DFT results

GeSi3C3Sn (#5) (+1.5% isotropic strain within the (001) plane) was studied in GGA-PBEsol, where its energy relative to the unstrained cell equals 5.275 meV/atom and its mean in-plane stress, positive in tension equals 4.136 GPa.